Q: What does DFT (r2SCAN) give for the (11-20) surface of La2Mn3Cu9P7 (P-6) (ending in MnCu over Cu and, on the other side, ending in P over CuP)?
A: The mean surface energy γ is 1.20 J m⁻² and the half the trace of the mean surface stress tensor (tensile positive) is 1.2 N/m.

Q: What does DFT (r2SCAN) give for monoclinic BiSrO3(001) surface (outermost layer 2 O, subsurface 2 Bi and, on the other side, outermost layer O, subsurface 2 Sr)?
A: The mean surface energy γ is 0.86 J m⁻², the depth of empty surface states below the conduction band minimum is 0.44 eV and the half the trace of the mean surface stress tensor (tensile positive) is 0.6 N/m.

Task: estimate the DFT (r2SCAN) result for the (001) surface of NiPt5 (P4/mmm) (ending in Pt over Pt, Pt, Pt and Ni and, on the other side, ending in Pt over Ni).
Answer: mean surface energy γ 1.93 J m⁻² and half the trace of the mean surface stress tensor (tensile positive) 3.1 N/m

Q: What does DFT (r2SCAN) give for Al2Tm3(001) surface (P42/mnm) (outermost layer 2 Tm, subsurface Al and, on the other side, outermost layer Al, subsurface Tm)?
A: The mean surface energy γ is 1.29 J m⁻² and the half the trace of the mean surface stress tensor (tensile positive) is 0.9 N/m.

Task: estimate the r2SCAN+rVV10 result for the (001) surface of MgSn3Te4 (P4/mmm) (ending in Sn over Te and, on the other side, ending in SnTe over Sn).
Answer: mean surface energy γ 0.32 J m⁻² and half the trace of the mean surface stress tensor (tensile positive) -0.2 N/m

Q: What does DFT (r2SCAN) give for SnCr8Cu3S16(10-14) surface (R3m) (outermost layer half a plane of Cr4S8, subsurface CuSn, Cr4S8 and 2 Cu and, on the other side, outermost layer half a plane of Cr4S8, subsurface 2 Cu, Cr4S8 and CuSn)?
A: The mean surface energy γ is 0.67 J m⁻² and the half the trace of the mean surface stress tensor (tensile positive) is 0.9 N/m.

Q: What does DFT (r2SCAN) give for the (0001) surface of MnNi4Ga3 (R-3m) (ending in Ni over Ga and, on the other side, ending in Ga over Ni)?
A: The mean surface energy γ is 1.55 J m⁻² and the half the trace of the mean surface stress tensor (tensile positive) is 1.4 N/m.

Task: estimate the DFT (r2SCAN) result for Pd2Ta3(103) surface (I4/mmm) (outermost layer Ta, subsurface Ta and Pd and, on the other side, outermost layer Ta, subsurface Pd).
Answer: mean surface energy γ 2.63 J m⁻² and half the trace of the mean surface stress tensor (tensile positive) 2.3 N/m